[RPBE//rev-vdW-DF2] surface reaction cyclo[C(CHCH)CHCHCHCH](ads) → cyclo[C(CHC)CHCHCHCH](ads) + H(ads) on Ir(111) (remark: not checked against measurements): reaction energy (each species adsorbed separately) = 0.09 eV
[rev-vdW-DF2] the reaction (CH3)3CNH* + O* → (CH3)3CN* + OH* on Mo(110) (remark: not checked against measurements): reaction energy (each species adsorbed separately) = 0.00 eV
[r²SCAN+rVV10//rev-vdW-DF2] CHCO* → CHC* + O* on Rh(111) precovered with 6.0 O/nm², in-plane cell area 1.01 nm² (remark: not checked against measurements; the slab's lower magnetic state isn't used): reaction energy (each species adsorbed separately) = 0.83 eV
[rev-vdW-DF2] CCO* → C2* + O* on Ru(10-11) (remark: not checked against measurements): reaction energy (each species adsorbed separately) = -0.18 eV
[optB88-vdW//rev-vdW-DF2] chlorine loss from adsorbed SiH2Cl (SiH2Cl* → SiH2* + Cl*) on the Si/Ti-terminated C54-TiSi2(131) slab with bulk axes a < b < c (remark: not checked against measurements): reaction energy (each species adsorbed separately) = -0.97 eV
[optB88-vdW//rev-vdW-DF2] Cl loss from cyclic CH(SiCl2)CHCHCHCH* to cyclic CH(SiCl)CHCHCHCH* and adsorbed Cl on Si-terminated NiSi2(111) (remark: not checked against measurements): reaction energy (each species adsorbed separately) = 0.19 eV
[r²SCAN+rVV10//rev-vdW-DF2] conversion of adsorbed CHCHCHCHCHO and adsorbed oxygen into adsorbed CHCHCHCCHO and adsorbed OH on Cu(111) (remark: not checked against measurements): reaction energy (each species adsorbed separately) = 0.02 eV
[ωB97M-V//r²SCAN+rVV10] methyl-terminated amorphous SiO2 with residual OH (2.8 Si-CH3 and 1.4 OH per nm²), a model of SiOCH, reaction [CHO2]* + Ru(EtCp)2 → EtCp* + [CHO2]Ru(EtCp) (Ru(EtCp)2 = bis(ethylcyclopentadienyl)ruthenium) at a full inhibitor layer of HCOOH (bound by HCOOH + OH* → CHO2* + H2O; 1.4 per nm²), less one molecule per cell,, A = 1.45 nm² per cell (remark: not checked against measurements; one patch of a glass that a learned potential made; the slab may have a lower form): reaction energy (from the separated reactants to the adsorbed products) = 2.02 eV, reaction energy (from the separated reactants to the separated products) = 3.02 eV
[r²SCAN+rVV10] rebonded SB steps on clean Si(001)-(2×1), reaction GeH2(g) → GeH2* (addition to dangling bonds; the Ge atom bridges the two sites) at the two atoms of the upper terrace's last dimer (bare Si and bare Si), A = 4.73 nm² per surface cell (remark: not checked against measurements; the steps were kept buckled, though a level form with spins is lower in some methods): reaction energy (from the separated reactants to the product, at the best site found) = -3.11 eV
[optB88-vdW//rev-vdW-DF2] the reaction Mo(NH)F2* + H* → Mo(NH)F* + HF* on Mo/N-terminated β-Mo2N(001) (remark: this method puts whole depositions too far uphill): reaction energy (each species adsorbed separately) = 1.34 eV
[rev-vdW-DF2//r²SCAN+rVV10] pristine (0001) facet of β-phase Si3N4, etch step *Si + *NH2 + HF(g) → *Si-F + NH3(g) (HF turning NH2 into NH3; once the site has reacted with 2 HF), simulation cell of 1.50 nm² (remark: not checked against measurements; other bonds change too; the surface is metastable, as it has a lower form): reaction energy (from the separated reactants to the separated products) = -0.35 eV
[optB88-vdW//rev-vdW-DF2] reaction HCl* + O* → OH* + Cl* on Si-terminated MnP-type RhSi(011) (axes b < a < c) (remark: not checked against measurements): reaction energy (each species adsorbed separately) = -2.37 eV